Crystal  Case  Method  Remark  Carrier density in layer 1 from the bottom normalized to the total of 0.3×10¹³ electrons/cm²  Carrier density in layer 2 from the bottom normalized to the total of 0.3×10¹³ electrons/cm²  Carrier density in layer 1 from the bottom normalized to the total of 1×10¹³ electrons/cm²  Carrier density in layer 2 from the bottom normalized to the total of 1×10¹³ electrons/cm²  Carrier density in layer 1 from the bottom normalized to the total of 3×10¹³ electrons/cm²  Carrier density in layer 2 from the bottom normalized to the total of 3×10¹³ electrons/cm²
rhombohedral-stacked WSe2 bilayer in the AbA BcB configuration  stacking listed bottom to top, anions in uppercase, symmetric dual-gate doping, electronic temperature 300 K, fixed atomic positions  LDA  not checked against measurements  0.59  0.41  0.58  0.42  0.57  0.43